DFT results

gaseous RhMe⁻, anion of: methylrhodium by ωB97M-V//ωB97X-D3(BJ) => ground state multiplicity M 2
gaseous RhO(acac)(CO), acac: acetylacetonate by ωB97M-V//ωB97X-D3(BJ) => multiplicity of the most stable spin state 3
gaseous AlOF2⁺, cation of: difluorooxoaluminium by ωB97M-V//ωB97X-D3(BJ) => ground state multiplicity M 3
gaseous Se(NMe2)⁺, cation of: (dimethylamido)selenium by ωB97M-V//ωB97X-D3(BJ) => ground state multiplicity M 1